crystal, symmetry, system, theory, remark, E_surf [J m⁻²]
(100)-oriented Zr2AuGe2 surface, P4/mbm, 6.8 Å film, HISS, doubtful: it includes the strain energy of another functional's geometry, 1.8
(11-20)-oriented ScSH surface, P-6m2, 3.5 Å film, HSE03, doubtful: it includes the strain energy of another functional's geometry, 0.7